DFT results

We ran r²SCAN on GaNb4GeC2(10-10) surface [P-6m2] and found that its F adsorption energy (r2SCAN) is -1.755 eV.
When In3HgZr2(131) surface [Cmmm] is calculated with r²SCAN, the F adsorption energy (r2SCAN) is -2.097 eV.
When Zr6GaN4(130) surface [Cmcm] is calculated with r²SCAN, the F adsorption energy (r2SCAN) is -2.867 eV.
We ran r²SCAN on ZrHf2O(021) surface [Cc] and found that its F adsorption energy (r2SCAN) is -3.242 eV.
When Hf2ZrSi2 [Pmc21] (slab: large) is calculated with r²SCAN, the F adsorption energy (r2SCAN) is -2.969 eV.
We ran r²SCAN on Heusler FeCo2Ge(110) surface [Fm-3m] (slab: large) and found that its F adsorption energy (r2SCAN) is -0.825 eV.
When NbHf2Ge2(211) surface [P4/mbm] is calculated with r²SCAN, the F adsorption energy (r2SCAN) is -2.736 eV.
We ran r²SCAN on Fe2ZrSi2(001) surface [I4/mmm] and found that its F adsorption energy (r2SCAN) is -2.512 eV.
When HfSb2(20-1) surface [C2/m] (slab: large) is calculated with r²SCAN, the F adsorption energy (r2SCAN) is -1.646 eV.
When the (110) surface of SmYCo4 [F-43m] (slab: large) is calculated with r²SCAN, the F adsorption energy (r2SCAN) is -3.014 eV.
We ran r²SCAN on GaHf2C(0001) surface [P6_3/mmc] and found that its F adsorption energy (r2SCAN) is -3.314 eV.
When GaNiZr(11-21) surface [P-62m] is calculated with r²SCAN, the F adsorption energy (r2SCAN) is -2.329 eV.
We ran r²SCAN on Al3Ac(10-10) surface [P6_3/mmc] and found that its F adsorption energy (r2SCAN) is -2.617 eV.
We ran r²SCAN on Ga4Fe3(20-1) surface [C2/m] and found that its F adsorption energy (r2SCAN) is -0.958 eV.
When CoTaB2(010) surface [Pnma] (slab: large) is calculated with r²SCAN, the F adsorption energy (r2SCAN) is -1.95 eV.
When FeVAs2(001) surface [Pbcn] (slab: large) is calculated with r²SCAN, the F adsorption energy (r2SCAN) is -0.651 eV.
We ran r²SCAN on AlB2-type TaB2(0001) surface (slab: large) and found that its F adsorption energy (r2SCAN) is -1.693 eV.
When Ti4GeN3(10-10) surface [P6_3/mmc] is calculated with r²SCAN, the F adsorption energy (r2SCAN) is -2.105 eV.
We ran r²SCAN on Hf5ScN6 [C2/m] and found that its F adsorption energy (r2SCAN) is -2.864 eV.
When Ta2Hf(10-10) surface [P6_3/mmc] is calculated with r²SCAN, the F adsorption energy (r2SCAN) is -3.006 eV.
When GaCoHf(11-21) surface [P-62m] is calculated with r²SCAN, the F adsorption energy (r2SCAN) is -2.282 eV.
When the (001) surface of NpAl2Ge [P4/mmm] is calculated with r²SCAN, the F adsorption energy (r2SCAN) is -2.274 eV.
When Co3Mn4(3-2-12) surface [R-3] is calculated with r²SCAN, the F adsorption energy (r2SCAN) is -1.427 eV.